DFT results

Crystal; Space group; Method; Total magnetic moment per atom [μ_B/atom]
La2CrH6; Fm-3m; r2SCAN meta-GGA; 0.00
SrSc4Au4; P4/nmm; r2SCAN meta-GGA; 0.00
vacancy-ordered double perovskite cesium hexabromoplatinate(IV); -; r²SCAN+rVV10; 0.00
Mo4TcP5; P-6m2; DFT (PBEsol); 0.00
ZnIn2Al2O7; R3m; r2SCAN meta-GGA; 0.00
CaAgSF; Ibam; r2SCAN meta-GGA; 0.00
Cs3(HF2)2I; Amm2; r2SCAN meta-GGA; 0.00
Cs2LiScBr6; R-3m; r²SCAN+rVV10; 0.00